DFT results

crystal & symmetry & system & method & remark & result \\
\hline
ordered K$_{2}$Se$_{0.5}$S$_{0.5}$ & P4/mmm & - & PET-OMat-S+D3(BJ) (machine-learned potential) & - & K$_{0}$ 20 GPa \\
MoSSe & P3m1 & substitutional Bi impurity at the Se site (BiSe) (site 2 of 4), 1-in-12 replacement & PBE+D3(BJ) & - & a 3.205 Å; cell length c 25.11 Å; average distance from the impurity site to the 3 nearest atoms 2.893 Å; per-atom volume change ΔV/V$_{0}$ 1.115 % \\
NbTaPdS$_{6}$ & Cm & ultrathin sheet, 1L & r2SCAN+rVV10 & - & density of states within about 0.2 eV of the Fermi energy 0.154 states/eV per atom \\
InSbTe$_{3}$ & C2/m & - & PBE+D3(BJ) & - & volume 30.8 Å^3/atom \\
(100)-oriented CoIrRu surface & Imm2 & 6.7 Å thick film & RPBE & - & density of states within about 0.2 eV of the Fermi energy 1.403 states/eV per atom; spin polarization P close to the Fermi level -2.52 %; max. atomic spin moment m$_{s}$ 1.684 μB \\
SiC4 & R3m & B substituting for C (site 8 of 8), 1 in 32 & GGA-PBE & - & a 2.772 Å; cell length c 34.51 Å; average distance from the impurity site to the 4 nearest atoms 1.845 Å; per-atom volume change ΔV/V$_{0}$ 0.616 % \\
(010)-oriented GaIn$_{2}$AsP$_{2}$ surface & Cc & 12.3 Å thick film & GGA-PBEsol & - & ionization energy 5.14 eV \\
(001)-oriented ε-FeSi surface & - & 6.6 Å thick film & GGA-PBEsol & doubtful & γ$_{surf}$ 2.71 J/m^2 \\
TiTa$_{2}$Ge$_{2}$Si$_{4}$ & C222 & - & GGA-PBE & - & volumetric mass density 8.168 g/cm³; nearest-neighbor distance averaged over all atoms 2.599 Å; a 4.826 Å; lattice constant b 8.412 Å; cell length c 6.685 Å; Ta–neighbour distance averaged over the 10 closest atoms 2.737 Å \\
(110)-oriented Al$_{2}$TaTi surface & Pmmm & 4.6 Å thick film & r²SCAN & - & workfunction 4.67 eV \\
(010)-oriented AlGa$_{2}$P$_{3}$ surface & Imm2 & 5.8 Å thick film & PBE+D3(BJ) & - & CBM depth below vacuum 5.10 eV \\
ordered Mg$_{0.2}$Zn$_{0.8}$S & Imm2 & - & GGA-PBEsol & - & K$_{0}$ 74 GPa \\